{"formula": "gaseous HfCl3(OEt)⁻", "case": "doublet, anion of: trichloro(ethoxo)hafnium", "xc": "ωB97X-D3(BJ)", "largest Cl-Hf-O angle [degrees]": 146}